Simulation summary

Q: What does r²SCAN give for RbUO$_3$Cl [P2$_1$/m]?
A: The field gradient Vzz (Cl) is -5.65 ×10²¹ V/m², the field gradient's asymmetry (Cl) is 0.36, the quadrupole coupling size (Cl) is 11.2 MHz and the highest NQR line (Cl) is 5.70 MHz.

Q: What does r²SCAN give for BaAlV$_2$O$_8$ [P$\bar{3}$m1]?
A: The field gradient Vzz (Ba) is -14.2 ×10²¹ V/m², the field gradient's asymmetry (Ba) is 0.00, the quadrupole coupling size (Ba) is 80.9 MHz, the highest NQR line (Ba) is 40.4 MHz, the field gradient Vzz (Al) is -0.29 ×10²¹ V/m² and the field gradient's asymmetry (Al) is 0.00.

Task: estimate the r²SCAN result for Li$_5$Pd$_6$Sn [Cmmm].
Answer: field gradient Vzz (Sn) -0.63 ×10²¹ V/m² and field gradient's asymmetry (Sn) 0.93

Task: estimate the r²SCAN result for MgInSn$_2$ [P4/mmm].
Answer: field gradient Vzz (Mg) 0.01 ×10²¹ V/m², field gradient Vzz (In) 0.70 ×10²¹ V/m², field gradient's asymmetry (In) 0.00, quadrupole coupling size (In) 13.1 MHz, highest NQR line (In) 2.19 MHz and field gradient Vzz (Sn) -4.90 ×10²¹ V/m²

Q: What does r²SCAN+rVV10 give for C$_{12}$H$_{13}$CuN$_3$O$_6$ [P$\bar{1}$]?
A: The field gradient Vzz (Cu) is -11.2 ×10²¹ V/m², the field gradient's asymmetry (Cu) is 0.23, the quadrupole coupling size (Cu) is 59.6 MHz and the highest NQR line (Cu) is 30.1 MHz.

Q: What does r²SCAN give for Ca$_2$NiRhGa [Imm2]?
A: The field gradient Vzz (Ca) is -2.78 ×10²¹ V/m², the field gradient's asymmetry (Ca) is 0.67, the quadrupole coupling size (Ca) is 2.74 MHz, the highest NQR line (Ca) is 0.560 MHz, the field gradient Vzz (Ni) is -5.89 ×10²¹ V/m² and the field gradient's asymmetry (Ni) is 0.32.

Task: estimate the r²SCAN result for MgPd$_6$As$_4$ [P$\bar{6}$m2].
Answer: field gradient Vzz (Mg) -0.22 ×10²¹ V/m², field gradient's asymmetry (Mg) 0.00, quadrupole coupling size (Mg) 1.08 MHz and highest NQR line (Mg) 0.323 MHz

Q: What does r²SCAN+U give for ZnNiO(AsO$_4$) [Pnma]?
A: The field gradient Vzz (Zn) is -10.1 ×10²¹ V/m², the field gradient's asymmetry (Zn) is 0.32, the quadrupole coupling size (Zn) is 29.8 MHz, the highest NQR line (Zn) is 8.77 MHz, the field gradient Vzz (Ni) is 2.60 ×10²¹ V/m² and the field gradient's asymmetry (Ni) is 0.53.

Q: What does r²SCAN give for ZnAl$_5$ [Amm2]?
A: The field gradient Vzz (Zn) is -0.88 ×10²¹ V/m², the field gradient's asymmetry (Zn) is 0.51, the quadrupole coupling size (Zn) is 2.58 MHz and the highest NQR line (Zn) is 0.741 MHz.

Q: What does r²SCAN+U give for lithium manganese(III,IV) oxide [C2/m]?
A: The field gradient Vzz (Li) is 0.06 ×10²¹ V/m², the field gradient's asymmetry (Li) is 0.42, the quadrupole coupling size (Li) is 0.058 MHz and the highest NQR line (Li) is 0.030 MHz.

Task: estimate the r²SCAN result for Ti$_4$SnC$_2$P [P$\bar{6}$m2].
Answer: field gradient Vzz (Sn) -30.7 ×10²¹ V/m², field gradient's asymmetry (Sn) 0.00, field gradient Vzz (C) 0.21 ×10²¹ V/m², field gradient's asymmetry (C) 0.00, field gradient Vzz (P) -2.83 ×10²¹ V/m² and field gradient's asymmetry (P) 0.00

Q: What does r²SCAN+U+rVV10 give for Tl2MnBr3Cl [Immm]?
A: The field gradient Vzz (Tl) is -5.09 ×10²¹ V/m², the field gradient's asymmetry (Tl) is 0.53, the field gradient Vzz (Mn) is -1.19 ×10²¹ V/m², the field gradient's asymmetry (Mn) is 0.53, the quadrupole coupling size (Mn) is 9.52 MHz and the highest NQR line (Mn) is 2.72 MHz.

Task: estimate the r²SCAN result for Y$_3$CuGeSe$_7$ [P6$_3$].
Answer: field gradient Vzz (Ge) -1.20 ×10²¹ V/m², field gradient's asymmetry (Ge) 0.00, quadrupole coupling size (Ge) 5.69 MHz and highest NQR line (Ge) 0.948 MHz

Q: What does r²SCAN give for LaNiAuGa$_2$ [P4/nmm]?
A: The field gradient Vzz (La) is 4.19 ×10²¹ V/m², the field gradient's asymmetry (La) is 0.00, the quadrupole coupling size (La) is 20.9 MHz, the highest NQR line (La) is 4.47 MHz, the field gradient Vzz (Ni) is -1.30 ×10²¹ V/m² and the field gradient's asymmetry (Ni) is 0.00.

Task: estimate the r²SCAN+rVV10 result for PbOsF$_7$ [P$\bar{1}$].
Answer: field gradient Vzz (Pb) -26.7 ×10²¹ V/m² and field gradient's asymmetry (Pb) 0.90

Task: estimate the r²SCAN result for Y$_2$Ni$_2$Te [P$\bar{6}$m2].
Answer: field gradient Vzz (Y) -5.35 ×10²¹ V/m², field gradient's asymmetry (Y) 0.00, field gradient Vzz (Te) 8.48 ×10²¹ V/m² and field gradient's asymmetry (Te) 0.00

Task: estimate the r²SCAN result for Mg$_2$Zr$_2$CuAgAu$_2$ [P$\bar{4}$m2].
Answer: field gradient Vzz (Mg) 0.03 ×10²¹ V/m², field gradient Vzz (Zr) -0.84 ×10²¹ V/m², field gradient's asymmetry (Zr) 0.73, quadrupole coupling size (Zr) 3.59 MHz, highest NQR line (Zr) 0.992 MHz and field gradient Vzz (Cu) 0.05 ×10²¹ V/m²

Q: What does r²SCAN+rVV10 give for C9H14Cl3HgN [Ama2]?
A: The field gradient Vzz (N) is -0.62 ×10²¹ V/m², the field gradient's asymmetry (N) is 0.84, the quadrupole coupling size (N) is 0.304 MHz and the highest NQR line (N) is 0.292 MHz.

Task: estimate the r²SCAN result for Ca$_2$Cu$_4$AuAs$_3$ [P$\bar{4}$m2].
Answer: field gradient Vzz (Ca) 0.85 ×10²¹ V/m², field gradient's asymmetry (Ca) 0.87, quadrupole coupling size (Ca) 0.835 MHz and highest NQR line (Ca) 0.164 MHz

Q: What does r²SCAN give for Rh$_2$Zn$_2$Ge [P4/mbm]?
A: The field gradient Vzz (Rh) is 5.26 ×10²¹ V/m², the field gradient's asymmetry (Rh) is 0.44, the field gradient Vzz (Zn) is 4.60 ×10²¹ V/m², the field gradient's asymmetry (Zn) is 0.96, the quadrupole coupling size (Zn) is 13.6 MHz and the highest NQR line (Zn) is 3.61 MHz.

Q: What does r²SCAN+rVV10 give for K$_5$AsS$_4$Br$_2$ [Amm2]?
A: The field gradient Vzz (As) is 1.36 ×10²¹ V/m², the field gradient's asymmetry (As) is 0.23, the quadrupole coupling size (As) is 10.2 MHz, the highest NQR line (As) is 5.16 MHz, the field gradient Vzz (Br) is -5.43 ×10²¹ V/m² and the field gradient's asymmetry (Br) is 0.06.

Task: estimate the r²SCAN result for Au8InSb2 [P-1].
Answer: field gradient Vzz (In) -14.8 ×10²¹ V/m², field gradient's asymmetry (In) 0.92, quadrupole coupling size (In) 276 MHz, highest NQR line (In) 42.6 MHz, field gradient Vzz (Sb) -7.22 ×10²¹ V/m² and field gradient's asymmetry (Sb) 0.30

Task: estimate the r²SCAN result for La$_2$Rh$_4$GaSn$_3$ [P$\bar{4}$m2].
Answer: field gradient Vzz (La) 3.31 ×10²¹ V/m², field gradient's asymmetry (La) 0.31, quadrupole coupling size (La) 16.5 MHz, highest NQR line (La) 3.50 MHz, field gradient Vzz (Ga) -1.35 ×10²¹ V/m² and field gradient's asymmetry (Ga) 0.00

Task: estimate the r²SCAN result for RuRh9Pt2 [P4/mmm].
Answer: field gradient Vzz (Ru) -0.83 ×10²¹ V/m², field gradient's asymmetry (Ru) 0.00, quadrupole coupling size (Ru) 9.19 MHz and highest NQR line (Ru) 2.76 MHz

Task: estimate the r²SCAN result for Ti$_2$MnNiRh$_2$Al$_2$ [P$\bar{4}$m2].
Answer: field gradient Vzz (Al) -0.63 ×10²¹ V/m², field gradient's asymmetry (Al) 0.59, quadrupole coupling size (Al) 2.24 MHz and highest NQR line (Al) 0.635 MHz

Task: estimate the r²SCAN result for Au3InGaSb [P21/m].
Answer: field gradient Vzz (In) 4.20 ×10²¹ V/m², field gradient's asymmetry (In) 0.30, quadrupole coupling size (In) 78.4 MHz, highest NQR line (In) 13.0 MHz, field gradient Vzz (Ga) -3.64 ×10²¹ V/m² and field gradient's asymmetry (Ga) 0.33

Task: estimate the r²SCAN+rVV10 result for Bi$_2$Cu$_2$InO$_4$Se$_2$ [I4/mmm].
Answer: field gradient Vzz (Bi) -27.3 ×10²¹ V/m², field gradient's asymmetry (Bi) 0.00, quadrupole coupling size (Bi) 278 MHz, highest NQR line (Bi) 46.4 MHz, field gradient Vzz (Cu) 1.89 ×10²¹ V/m² and field gradient's asymmetry (Cu) 0.00

Q: What does r²SCAN give for Y$_2$AgSn [Amm2]?
A: The field gradient Vzz (Ag) is -4.37 ×10²¹ V/m², the field gradient's asymmetry (Ag) is 0.75, the field gradient Vzz (Sn) is -4.77 ×10²¹ V/m² and the field gradient's asymmetry (Sn) is 0.07.

Task: estimate the r²SCAN result for YV$_6$Sn$_4$ [R$\bar{3}$m].
Answer: field gradient Vzz (Y) -4.18 ×10²¹ V/m², field gradient's asymmetry (Y) 0.02, field gradient Vzz (V) -4.55 ×10²¹ V/m², field gradient's asymmetry (V) 0.52, quadrupole coupling size (V) 5.72 MHz and highest NQR line (V) 1.19 MHz

Q: What does r²SCAN+rVV10 give for Ba$_2$Pd$_3$AuSb$_4$ [P$\bar{4}$m2]?
A: The field gradient Vzz (Ba) is 1.46 ×10²¹ V/m², the field gradient's asymmetry (Ba) is 0.85, the quadrupole coupling size (Ba) is 8.31 MHz and the highest NQR line (Ba) is 4.63 MHz.

Q: What does r²SCAN give for CaPtZn [P6$_3$/mmc]?
A: The field gradient Vzz (Ca) is -1.48 ×10²¹ V/m², the field gradient's asymmetry (Ca) is 0.00, the quadrupole coupling size (Ca) is 1.46 MHz, the highest NQR line (Ca) is 0.313 MHz, the field gradient Vzz (Zn) is 9.65 ×10²¹ V/m² and the field gradient's asymmetry (Zn) is 0.00.

Task: estimate the r²SCAN result for Sr$_2$MgCu$_6$Zn [C2/m].
Answer: field gradient Vzz (Sr) -1.85 ×10²¹ V/m², field gradient's asymmetry (Sr) 0.92, quadrupole coupling size (Sr) 13.7 MHz, highest NQR line (Sr) 2.11 MHz, field gradient Vzz (Mg) -2.93 ×10²¹ V/m² and field gradient's asymmetry (Mg) 0.12